First-principles data

* diamond-cubic germanium, substitutional chromium atom (Cr_Ge), spin state with total moment 2 μB for defect charge 0 and 3 μB for defect charge -1: DFT (r2SCAN) (remark: may be a broken-symmetry spin state) configuration coordinate displacement ΔQ for the 0/-1 transition 3.05 amu^½ Å, largest atom displacement on changing charge state, 0/-1 0.15 Å
* the reaction N2H4* → 2 NH2* on Ru(0001) precovered with 1.3 PhEt per nm², 1.59 nm² cell, PhEt: ethylbenzene: rev-vdW-DF2 (remark: not checked against measurements) ΔE_r (each adsorbed species calculated separately) -1.70 eV
* dissociative electron ionisation of isolated GeF(OH) (products: GeF, OH⁺, 2 e⁻): r²SCAN-D4//ωB97X-D3(BJ) (remark: not checked against measurements) 0 K thermochemical limit for the reaction 17.55 eV
* tetragonal germanium dioxide, zirconium at the germanium position (Zr_Ge): r²SCAN with HSE06 band edges q_max (stable charge states) 1 e, q_min (lowest stable charge state) 0.00 e
* Mo2N (I41/amd), Mn migration by the vacancy mechanism, on Mo's site, paired with a vacancy of Mo: DFT (r2SCAN) Bader atomic charge of manganese in the transition-state configuration 0.74 e, local magnetic moment on Mn in the transition state 2.98 μ_B, saddle-point relaxation volume -0.6 Å^3, nearest manganese-nitrogen distance at the transition state 1.99 Å, nearest manganese-molybdenum distance at the transition state 2.43 Å
* interstitial O in amorphous In-Ga-Zn oxide (In:Ga:Zn = 10:1:1), at a site where it rests at charge 0 as a peroxide ion, with O bonded to Zn at 2.10 Å, In at 2.28 Å, and O bonded to In at 2.18 Å, In at 2.19 Å, In at 2.37 Å: HSE06 (relaxed in HSE06) (remark: a learned potential made the glass; not checked against measurements, and a related check on crystals missed; the RPA puts such levels lower in energy; one site in one model; includes a lasting rearrangement of the glass) (0/2−) charge transition level below the CBM 0.48 eV
* slab model of the orthorhombic Pca21 ZrO₂ (011) surface (free-standing, 10 cation layers), polar along c, both faces bare and identified by their as-cleaved polarity: r²SCAN+rVV10 (remark: not checked against measurements; the film left that phase as it relaxed, and what it became depends on the search) average bond length of 3-fold coordinated O at the negative polar surface 2.16 Å, mean Bader charge q_B of oxygen with 3 cation neighbours at the negatively polarised face -1.32 e
* F-for-O substitution in amorphous In-Zn oxide with 1 In to every 5 Zn, on a fourfold-coordinated O site with Zn (2.00, 2.11 Å) and In (2.15, 2.21 Å) neighbors in the defect-free host: hybrid DFT (HSE06) (remark: a learned potential made the glass; not checked against measurements; one site in one model) ΔE for filling V_O with ½F₂ (q = 0 → +1, E_F = E_CBM, negative if favorable) -4.62 eV, ΔE for filling V_O with ½F₂ (q = +2 → +1, E_F = E_CBM, negative if favorable) -4.23 eV
* 4H-silicon carbide, palladium at the silicon position (Pd_Si), Wyckoff site 2b, CN = 4 (C), d_avg = 1.89 Å, elemental reservoirs: r²SCAN with HSE06 band edges (remark: not checked against measurements) formation energy (E_F = E_g/2) 5.58 eV, stable charge state q at midgap E_F 0.00 e
* insertion channel of the gas-phase SiH₂ + ScCl₃ reaction leading to Sc(SiH₂Cl)Cl₂: r²SCAN-D4//ωB97X-D3(BJ) (remark: the same calculation in ωB97M-V missed its lab check on transition metals' reaction enthalpies; the bond is only partly broken in the product) reaction enthalpy ΔH_r (298 K) -181.9 kJ mol⁻¹
* amorphous HfO₂ film surface with an areal OH density of 6.7/nm², bis(cyclopentadienyl)dimethylhafnium adsorbed on a full inhibitor layer of (dimethylamino)trimethylsilane (bound by SiMe3(NMe2) + H* → SiC3H9* + C2H7N; 2.5 per nm²), less one molecule per cell,, simulation cell cross-section 1.19 nm²: transition-state theory on ωB97M-V//r²SCAN+rVV10 (remark: not checked against measurements; one patch of a glass that a learned potential made; with estimated vibrations) Arrhenius E_des for intact molecular desorption at 250 °C 1.13 eV, common logarithm of k_des in s⁻¹ for the molecularly adsorbed species leaving intact at 150 °C 4.3, common logarithm of k_des in s⁻¹ for the molecularly adsorbed species leaving intact at 250 °C 6.9, common logarithm of k_des in s⁻¹ for the molecularly adsorbed species leaving intact at 350 °C 8.6
* B1-phase GaN with Y occupying 4.17% of cation sites, zero stress, one Ga₄₆Y₂N₄₈ special quasirandom structure (SQS): DFT (r2SCAN) (remark: the same calculation in r2SCAN+rVV10 missed its lab check) relative energy with respect to the wurtzite phase 873.6 meV per formula unit